Simulation summary

## an Al vacancy near the interface of pseudomorphic Al0.5Ga0.5N on GaN(0001), 3.5 Å into the Al0.5Ga0.5N from interface 2, the N face, (000-1), of GaN against Al0.5Ga0.5N, at a site bonded to 4 N
HSE06 results
remark: one site in one model; the defect moves or rebonds away from this site; this method missed its lab check
isotropic N-14 hyperfine coupling constant of the atom with the largest spin density, charge state +4: 30.4 MHz

## N-on-O substitution close to the Al2O3/Al0.25Ga0.75N(0001) heterointerface, in a-Al2O3, 0.7 Å from interface 1 with the Ga face (0001) of Al0.25Ga0.75N, bonded to 2 Al and 1 Ga
HSE06 results
remark: one site in one model; this method missed its lab check
isotropic N-14 hyperfine coupling constant of the atom with the largest spin density, charge state 0: 23.5 MHz

## N on O's site with added H near the interface of amorphous Al2O3 on β-Ga2O3(-201), interface 1, 1.1 Å deep in β-Ga2O3
HSE06 results
remark: one site in one model; the passivant doesn't stay bonded at the defect; its depth differs with its charge; this method missed its lab check
isotropic N-14 hyperfine coupling constant of the atom with the largest spin density, charge state +1: 33.3 MHz

## Al vacancy in the near-interface region of Si3N4 on polar-face Al0.25Ga0.75N, site 3.2 Å inside Al0.25Ga0.75N from interface 1, where the metal face (0001) of Al0.25Ga0.75N meets Si3N4, with 4 N nearest neighbours
HSE06 results
remark: one site in one model; the defect moves or rebonds away from this site; this method missed its lab check
isotropic N-14 hyperfine coupling constant of the atom with the largest spin density, charge state -2: 36.8 MHz

## oxygen vacancy with an added nitrogen atom near the interface of monoclinic HfO2(001) deposited on amorphous SiO2, interface 1, 1.5 Å deep in the monoclinic HfO2
HSE06 results
remark: one site in one model; the defect moves or rebonds away from this site; this method missed its lab check
isotropic N-14 hyperfine coupling constant of the atom with the largest spin density, charge state +3: 29.5 MHz

## V_Ga near the interface of HfO2 with the (0001) face of GaN, 0.9 Å into the GaN from interface 1 (Ga-face (0001) GaN against HfO2), site bonded to 3 N + 1 O
HSE06 results
remark: one site in one model; this method missed its lab check
isotropic N-14 hyperfine coupling constant of the atom with the largest spin density, charge state 0: 46.3 MHz

## V_O with NH added, near the amorphous Al2O3/amorphous SiO2 interface, 1.2 Å deep in a-Al2O3, measured from interface 1
HSE06 results
remark: one site in one model; the passivant doesn't stay bonded at the defect; this method missed its lab check
isotropic N-14 hyperfine coupling constant of the atom with the largest spin density, charge state +1: 23.1 MHz